[HSE12s+SOC] La3FeBi (R3m): mean density of states in a window of roughly ±0.2 eV centred on E_F = 0.672 states/eV per atom
[HSE12] LaAuAgGe2 (I-4m2): mean density of states in a window of roughly ±0.2 eV centred on E_F = 0.206 states/eV per atom
[DFT (PBEsol)] Ti2Ta3 (C2/m): mean density of states in a window of roughly ±0.2 eV centred on E_F = 1.647 states/eV per atom, polycrystalline shear modulus in the Voigt-Reuss-Hill approximation = 48.69 GPa, E_VRH = 133.0 GPa, ν_VRH = 0.366, v_L (polycrystal) = 4.323 km s⁻¹, S-wave velocity of the polycrystalline material = 1.987 km s⁻¹
[rVV10] CdP2 (P-3m1): mean density of states in a window of roughly ±0.2 eV centred on E_F = 0.156 states/eV per atom, Fermi-surface average of v_F = 6.271 10⁵ m/s